DFT results

Crystal  Functional  Remark  (+1/0) level relative to the valence band maximum [eV]  (+1/0) level's depth below the conduction band minimum [eV]  Charge-state transition energy E(+1/0) on the absolute vacuum scale [eV]  (0/-1) level relative to the valence band maximum [eV]  (0/-1) level's depth below the conduction band minimum [eV]  Charge-state transition energy E(0/-1) on the absolute vacuum scale [eV]
substitutional I on the Se site in freestanding 1T-PtSe2 monolayer  r2SCAN+rVV10  such values missed their lab check  0.78  0.80  -5.17  1.65  -0.08  -4.30